Calculated properties

At the r2SCAN meta-GGA level, a free-standing 0.89 nm thick (100) film of Cu (space group Fm-3m) (5 atomic layers, 300 K, current along [011], by projection on atomic spheres) shows a fraction of the ballistic conductance carried by layer 1 from the top of 19.4 %, a fraction of the ballistic conductance carried by layer 2 from the top of 20.5 % and a fraction of the ballistic conductance carried by layer 3 from the top of 20.3 %.

According to HSE06 on r2SCAN geometries, the non-dissociated screw dislocation in cubic C (space group Fd$\bar{3}$m, no. 227) (Burgers vector 1/2⟨110⟩, line along ⟨110⟩, core structure: glide set, reconstructed with a double period, dipole array with cores 12 Å apart) (remark: this method missed its lab check) has a HOMO position above bulk E$_{v}$, bulk bandgap 5.29 eV of 0.09 eV and an energy of the lowest empty state with respect to the top of the bulk valence band, at a bulk energy gap of 5.29 eV of 4.53 eV.

At the rev-vdW-DF2 level, CHNH$_{2}$* on Ru(10$\bar{1}$5) (remark: this method missed its lab check) shows a formation energy relative to CH$_{4}$(g), NH$_{3}$(g) and H$_{2}$(g) of 0.32 eV.

According to DFT (PBEsol), perovskite-phase SrTiO$_{3}$ with Ca occupying 4 of the Sr sites in 8 formula units (single SQS, (110) film under +2% biaxial strain, space group P1, pseudocubic axes a ≤ b) (remark: not checked against measurements; the perovskite cell's tilts and polarity may come from its cation order; for one orientation of the dopants; the cell is polar, so this may be a frozen ferroelectric's response; omits the quantum motion that keeps real SrTiO3 non-polar; includes local shifts around the defects) has an ionic polarization calculated from formal charges of 33.1 μC/cm2.